{"compound": "Ba2Sn3O8", "space_group": "C2/m", "method": "hybrid DFT (HSE06)", "formation enthalpy [eV per atom]": -2.11}
{"compound": "MgGeO3", "space_group": "P2_1/m", "experimental value": "MgGeO3 (phase not stated): formation enthalpy -1208.3 kJ/mol, or -2.5046 eV/atom (298 K)", "method": "rVV10", "formation enthalpy [eV per atom]": -2.25}